Computed values

According to N12-SX, O incorporated on the S sublattice (O_{S}) (site 1 of 3) in Cu₂CdSiS₄ in #31 (1/16 substitution) has a calculated widest gap near the Fermi level of 2.393 eV and a calculated gap between filled and empty levels of 2.393 eV. In the lab, undoped Cu2CdSiS4 (wurtz-stannite, Pmn21) shows a band gap of 2.45 eV (300 K, indirect).
At the MACE-MPA-0 (machine-learned potential) level, a neutral W vacancy (V_{W}) in Nb₆WAl in #200 (32-atom cell, μi = μi(pure element)) shows a formation energy of 2.83 eV.
According to DFT (r2SCAN), S incorporated on the Br sublattice (S_{Br}) (5-fold site) in Rb₂HfClBr₅ in #107 (1/20 substitution) has a net spin moment of the cell of 1 μB and a largest spin moment on one atom of 0.585 μB.
At the PET-MAD-S 1.6+D3(BJ) (machine-learned potential) level, CdHgV2O6 in P1 shows an elastic Debye temperature of 218.7 K.
At the PET-OMat-S (machine-learned potential) level, ordered FeIn₁.₅Ga₀.₅Se₄ in #5 shows a shear modulus (Hill average) of 16.30 GPa, a Young's modulus (Hill average) of 41.24 GPa, a highest zone-centre vibration of the computed cell of 233.4 cm⁻¹, an energy of mixing from FeIn2Se4 and FeGa2Se4 in the I-42m structure of 3.161 meV/atom, a Poisson's ratio (Hill average) of 0.265 and a longitudinal speed of sound in a polycrystal of 3.201 km/s.
At the DFT (PBEsol) level, a neutral O vacancy (V_{O}) (3-fold site) in FeB₂O₄ in #15 (28-atom cell, μi = μi(pure element)) (remark: not the ground state) shows a formation energy of 6.40 eV.
At the DFT (r2SCAN) level, W substituting for Nb in Nb2VPd9 in P4/mmm (1 in 4) shows a net spin moment of the cell of 7.434 μB and a largest spin moment on one atom of 2.349 μB.
At the DFT (PBEsol) level, a neutral La vacancy (V_{La}) in LaPdGeP in #129 (32-atom supercell) shows a density of states within about 0.4 eV of the Fermi level of 0.517 states/eV per atom.
According to LDA+U, TlCrBF₆ in #1 has a net magnetic moment of 0.44 μB per atom.
According to DFT (LDA), a CaNiAsN(1 0 0) slab in #129 (7.3 Å thick layer) has a density of states within about 0.2 eV of the Fermi level of 0.528 states/eV per atom.
According to GAM, Hf₃VTe₈ in #166 (remark: doubtful: it includes the strain energy of another functional's geometry) has a formation energy of -0.19 eV per atom.
At the DFT (LDA) level, an isolated sheet of Mo₄ReS₈Se₂ in #8 (2-layer) (remark: doubtful) shows a work function of 4.39 eV.
At the r²SCAN+rVV10 level, Au substituting for Ni (next to 6 Al and 6 Ni) in Ni5Al3 in Cmmm (1 in 20) shows a substitution energy of 0.80 eV.
At the hybrid DFT (HSE06) level, a scheelite hafnium germanate(1 0 1) slab (13.2 Å thick layer) shows a surface energy of 1.63 J/m².
According to DFT (r2SCAN), a HfPtAl(101̄0) slab in #189 (18.4 Å thick layer) has a density of states within about 0.2 eV of the Fermi level of 0.430 states/eV per atom.
At the DFT (LDA) level, PbMn₂Cl₆ in #162 shows a net magnetic moment of 1.11 μB per atom.
At the DFT (r2SCAN) level, MnFe₂Ga in #225 (remark: not the ground state) shows a calculated band gap of 0.00 eV.
At the DFT (r2SCAN) level, a CaIrPtSi₂(1 0 0) slab in #129 (4.1 Å thick layer) shows a calculated band gap of 0.00 eV.
At the DFT (r2SCAN) level, W incorporated on the Ti sublattice (W_{Ti}) (site 1 of 4) in Ti₈CN₄ in #115 (1/16 substitution) shows a substitution energy of 1.87 eV.
According to HISS, a CaScAuTe₃(0 0 1) slab in #11 (9.6 Å thick layer) has a calculated band gap of 1.29 eV.
At the PBEsol+D3(BJ) level, the (100) surface of Sr2CdAs2 in Cmc21 (8.8 Å film) (remark: doubtful: it includes the strain energy of another functional's geometry) shows a surface energy of 1.15 J/m².
At the hybrid DFT (HSE06) level, Sb incorporated on the Ge sublattice (Sb_{Ge}) in SrPdAgGe₂ in #119 (1/10 substitution) shows a density of states within about 0.4 eV of the Fermi level of 0.344 states/eV per atom.
At the rVV10 level, Fe substituting for Nb (site 2 of 2) in TaNb2MoS8 in P1 (1 in 4) shows a density of states within about 0.4 eV of the Fermi level of 0.489 states/eV per atom, a spin polarisation near the Fermi level of 8.66 %, a net spin moment of the cell of 0.748 μB and a largest spin moment on one atom of 0.637 μB.
According to hybrid DFT (HSE06), a hexagonal gadolinium sesquioxide(112̄0) slab in #164 (7.4 Å thick layer) has a net magnetic moment of 2.80 μB per atom.
According to LDA+SOC, a neutral S vacancy (V_{S}) in PbSn₂SSe₂ in #139 (30-atom cell, μi = μi(pure element)) (remark: doubtful: it includes the strain energy of another functional's geometry) has a formation energy of 2.41 eV.
At the MS-PBEl level, a CuPbF₆(112̄0) slab in #148 (10.8 Å thick layer) (remark: doubtful: it includes the strain energy of another functional's geometry) shows a surface energy of 0.36 J/m².
According to hybrid DFT (HSE06), a (100) film of MnAu3 (about 8 Å thick, with Ag for the outermost Au) has a calculated band gap of 0.00 eV.
According to hybrid DFT (HSE06), dinickel diphosphate in #12 (remark: not the ground state) has a lattice constant a of 6.435 Å, a lattice constant b of 8.268 Å, a lattice constant c of 4.476 Å, a density of 4.170 g/cm³, a mean distance to the nearest neighbour of 1.618 Å and a β of the conventional cell of 103.0 °. Experimentally, it has a density of 4.1698 g/cm³ (β, single crystal, 853 K, X-ray density, high-temperature Weissenberg X-ray).
According to r²SCAN+rVV10+SOC, Cd incorporated on the Al sublattice (Cd_{Al}) in Ti₅ZnAl₂ in #12 (1/8 substitution) has a substitution energy of 1.09 eV.
At the DFT (r2SCAN) level, ordered Sc₀.₄In₀.₂Ga₀.₄N in #12 shows a volume of 11.0 Å³ per atom.
According to PBEsol+DMFT, the (001) surface of NaRuBi2O6 in P21/c (4.0 Å film) (remark: not the ground state) has a largest lasting moment of a d shell in the paramagnet of 2.302 μB and a largest instantaneous moment of a d shell of 2.626 μB.
According to SevenNet-0 (machine-learned potential), ordered Hg₀.₂₅Zn₀.₇₅S₀.₂₅Te₀.₇₅ in #156 (remark: without LO-TO splitting) has a highest zone-center phonon frequency of 265 cm⁻¹.